Task: estimate the DLPNO-CCSD(T)/CBS//B3LYP-D4 plus ωB97M-V/SMD solvation result for the aqueous cleavage of the Ge-Si bond of GeH3-SiH3 (a cluster model of SiGe) by F⁻ with NH4⁺ (3 further explicit waters, etchant at 1 mol/L, its parts already together, direct path with no adduct) (remark: this method missed its lab check).
Answer: Gibbs energy of the reactant complex relative to the separated reactants (25 °C) 33.0 kJ/mol, Gibbs energy of the first intermediate relative to the separated reactants (with the bond broken and a new group on the center, 25 °C) 174.5 kJ/mol, Gibbs energy of the second intermediate relative to the separated reactants (with the bond broken and a new group on the center, 25 °C) 177.2 kJ/mol and Gibbs energy of the product complex relative to the separated reactants (25 °C) 61.6 kJ/mol

Task: estimate the PBE0-D3(BJ)/SMD//B3LYP-D4 result for H3PO4-induced Sb-O bond rupture in aqueous solution for Sb(OH)2-OSb(OH)2, a cluster mimic of the native oxide of III-V compounds of Sb (3 extra explicit H2O, [etchant] = 1 M, associative pathway) (remark: this method missed its lab check).
Answer: Gibbs energy of the reactant complex relative to the separated reactants (25 °C) -5.5 kJ/mol